Calculated properties

* ordered CrP0.5As0.5 (Pmn21): MACE-MPA-0 (machine-learned potential) cell volume per atom 13 A^3/atom